Computed values

formula	symmetry	theory	result	measured
Na4AgAu	I422	r2SCAN	average volume per atom 25.6 Å³ per atom	-
Ni3Si2	#11	r2SCAN	density 6.88 g/cc; E_hull (compound itself excluded from the hull) 27 meV/atom; cohesive energy (E_coh) 5.12 eV/atom; DOS(E_F) 0.40 per eV per atom	Ni3Si2 (orthorhombic, Cmc21): density 6.71 g/cm³ (calculated from X-ray lattice constants)